{"compound": "otherwise bare GaAs(110)", "system": "reaction C(CH3)3* → H* + CH2C(CH3)2(g) (β-hydride elimination; the group's β H atom goes to the Ga atom that bore the alkyl) at two bonded surface atoms (Ga-C(CH3)3 and bare As), surface cell area 1.35 nm²", "method": "r²SCAN+rVV10", "remark": "not checked against measurements; the surface rearranged as it relaxed", "reaction energy ΔE_r to the isolated products [eV]": 1.12, "energy change of reaction up to the adsorbed products [eV]": 0.77, "desorption energy E_des (gaseous product) [eV]": 0.35}
{"compound": "otherwise H-covered Si(001)-2×1 with rebonded SB steps", "system": "reaction Br* + H* → HBr(g) (recombinative desorption) at the two atoms of the upper terrace's last dimer (Si-Br and Ge-H), 4.73 nm² cell", "method": "HSE06-D3(BJ)//r²SCAN+rVV10 with a ωB97M-V cluster correction", "remark": "not checked against measurements", "reaction energy ΔE_r to the isolated products [eV]": 2.82}
{"compound": "the reaction SiI3* → SiI2* + I* on Co/Si-terminated CoSi2(110)", "method": "RPBE//rev-vdW-DF2", "remark": "not checked against measurements; an adsorbate has partly split", "ΔE_rxn (species adsorbed separately) [eV]": -0.22}
{"compound": "Br-Si(100) surface (2×1, 1 Br on each dimer atom)", "system": "etch step (*Si)2SiBr2 + H2O(g) → (*Si)SiBr2(OH) + *SiH (H2O breaking the Si-Si back bond; once the site has reacted with 1 Br2), 1.18 nm² supercell", "method": "r²SCAN+rVV10", "remark": "not checked against measurements; includes the strain of a crowded layer; one ligand starts as a bridge to another atom; other bonds change too", "ΔE_rxn from isolated reactants to product [eV]": -1.48}
{"compound": "α-cristobalite SiO2(101) with 4.9 single Si-OH groups per nm²", "system": "etch step (*O)3Si(OH) + HF(g) + NH3(g) → (*O)2SiF(OH) + *OH + NH3(g) (HF breaking the Si-O back bond, with NH3 as the proton's relay), surface unit cell of 1.63 nm²", "method": "ωB97M-V//r²SCAN+rVV10 with a CCSD(T) cluster correction", "remark": "not checked against measurements", "net reaction energy including product desorption, relative to the separated reactants [eV]": 0.04}
{"compound": "the reaction cyclo[CH(O)CHCHCHCH]* + O* → cyclo[CCHCH(O)CHCH]* + OH* on Rh(100)", "method": "optB88-vdW//rev-vdW-DF2", "remark": "not checked against measurements", "ΔE_rxn (species adsorbed separately) [eV]": 0.48}
{"compound": "reaction Ir(EtCp)(cod)* → Ir(EtCp)* + cod* on Ir(100)", "system": "cod: 1,5-cyclooctadiene", "method": "optB88-vdW//rev-vdW-DF2", "remark": "this method puts whole depositions too far uphill", "ΔE_rxn (species adsorbed separately) [eV]": -3.42}
{"compound": "hydroxylated α-Al2O3(0001) (15.3 bridging OH nm⁻²)", "system": "reaction O-H* + LaCp3 → O-La(C5H5)2* + CpH (first ligand exchange), 1.37 nm² surface cell", "method": "HSE06-D3(BJ)//r²SCAN+rVV10", "remark": "not checked against measurements", "energy of the separated products relative to the separated reactants [eV]": -0.91, "reaction energy ΔE from non-interacting reactants to adsorbed products, desorption not included [eV]": -1.38, "desorption energy of the gaseous byproduct [eV]": 0.47}
{"compound": "reaction Al(CH3)3I* → Al(CH3)3* + I* on Al-terminated D023-ZrAl3(110)", "method": "optB88-vdW//rev-vdW-DF2", "remark": "this method puts whole depositions too far uphill; an adsorbate has partly split", "ΔE_rxn (species adsorbed separately) [eV]": -0.55}
{"compound": "Ta(CH3OH)(CH3O)3N* dissociation into Ta(CH3O)3N* + CH3OH* on the nitrogen-terminated (10-11) surface of ε-TaN", "method": "rev-vdW-DF2", "remark": "this method puts whole depositions too far uphill", "ΔE_rxn (species adsorbed separately) [eV]": -0.72}
{"compound": "amorphous Si2N2O network", "system": "reaction Si-O + CH3OH → Si-OCH3 + H-O of one molecule with one Si-O bond, lowest among the bonds of this kind examined", "method": "PBE0-D3(BJ) on r²SCAN+rVV10 geometries", "remark": "the same calculation in r2SCAN+rVV10 missed its lab check on reaction energies; a learned potential made the glass; the attacked bond doesn't fully break", "reaction energy relative to the gas-phase molecule and the pristine glass (negative = exothermic) [eV]": -0.67}
{"compound": "reaction Hf(CH3)(Cp)* → Hf(Cp)* + CH3* on Hf/N-terminated HfN(100)", "method": "rev-vdW-DF2", "remark": "this method puts whole depositions too far uphill", "ΔE_rxn (species adsorbed separately) [eV]": 0.84}
{"compound": "amorphous La2Si2O7 network", "system": "reaction La-O + NH3 → La-NH2 + H-O of one molecule with one La-O bond, for one 2.43 Å La–O linkage taken as typical, its attacked La having 8 bonds to O and its outgoing O having 1 to Si and 2 to La, at 108° and 157° to the linkage", "method": "rev-vdW-DF2 on r²SCAN+rVV10 geometries", "remark": "the same calculation in r2SCAN+rVV10 missed its lab check on reaction energies; a learned potential made the glass; other bonds change too; the search is unsure in glasses with a metal; includes a lasting rearrangement of the glass", "reaction energy relative to the gas-phase molecule and the pristine glass (negative = exothermic) [eV]": 1.08}
{"compound": "dissociation of adsorbed CH3C(O)CHC(CH2)O into CH3CCHC(CH2)O* and O* on Al-terminated NiAl(100)", "method": "RPBE//rev-vdW-DF2", "remark": "not checked against measurements", "ΔE_rxn (species adsorbed separately) [eV]": -0.43}
{"compound": "Cl-covered RuAl(110) (4.0 Cl/nm² on the terrace)", "system": "etch step *RuCl + *Cl → RuCl2(g) (the Ru is an adatom, and takes Cl from the terrace), surface unit cell of 1.00 nm²", "method": "rev-vdW-DF2//r²SCAN+rVV10", "remark": "not checked against measurements; its electronic state is in doubt; r2SCAN+rVV10's magnetism here may be an artefact", "ΔE_rxn with the product adsorbed in its lowest-energy form found [eV]": 0.48}
{"compound": "otherwise uncovered germanium (001) surface with 2×1 periodicity", "system": "reaction GaCl2* → GaCl* + Cl* (decomposition of an adsorbed fragment; the group's Cl moves to a surface Ge atom that is two bonds from its site, and its Ga atom bonds to a surface Ge atom that is two bonds from its site) at the two atoms of one dimer (Ge-GaCl2 and Ge-Cl), surface cell area 2.56 nm²", "method": "rev-vdW-DF2//r²SCAN+rVV10", "remark": "not checked against measurements", "reaction energy for forming the product at the most favorable site found [eV]": -0.15}